| Crystal | Symmetry | System | Theory | Workfunction [eV] |
|---|---|---|---|---|
| Sc3ZnAl3Ge2 | P-62m | (11-20) slab, terminated by half a plane of Al over ZnGe2 | r2SCAN | 4.34 |